{"formula": "the fourth transition state in the aqueous oxidation of the Si-P bond of SiH2(OH)-PH2 (a cluster model of phosphorus-doped silicon) by peracetic acid", "case": "3 further explicit waters, etchant at 1 mol/L, multistep oxidation; at this point: Si-O forms", "xc": "ωB97M-V/SMD//B3LYP-D4", "Wiberg bond index of the Si–P bond to the leaving group": 0.84, "central Si atomic charge (IAO) [e]": 0.99, "IAO atomic charge on the departing P atom [e]": 1.00}
{"formula": "the second transition state in the aqueous cleavage of the Si-P bond of SiH2(OH)-PH2 (a cluster model of phosphorus-doped silicon) by OH⁻", "case": "3 further explicit waters, etchant at 1 mol/L, associative path; at this point: Si-P breaks", "xc": "ωB97M-V/SMD//B3LYP-D4", "Wiberg bond index of the Si–P bond to the leaving group": 0.32, "central Si atomic charge (IAO) [e]": 1.27, "IAO atomic charge on the departing P atom [e]": -0.65}